Formula, Space group, Case, Functional, Result
GeBiSbS4, I-4m2, -, WC, formation energy -0.26 eV/atom
dicobalt germanide, "Pnma, #62", biaxially strained by -1% in the (010) plane, GGA-PBEsol, longest distance from Co to its first shell of neighbours 2.729 Å; strain normal to the (010) plane 0.967 %